Calculated properties

rev-vdW-DF2 predicts that PH3 adsorbed on δ-Ni2Si(100) (b < a < c setting) with Ni termination has a shortest adsorbate-to-substrate P–Ni bond distance of 2.15 Å and a P–H bond length in the adsorbate of 1.42 Å.
r2SCAN+rVV10 gives Ni(111) with adsorbed PH3 and no other surface species or termination layer (coverage 1.20 per nm², intact) (remark: at best metastable, as a reacted form is lower in r2SCAN+rVV10) a shortest P(adsorbate)-Ni(surface) bond length of 2.11 Å, a shortest H(adsorbate)-Ni(surface) bond length of 1.56 Å and a maximum change in P–H bond length upon adsorption of 0.231 Å.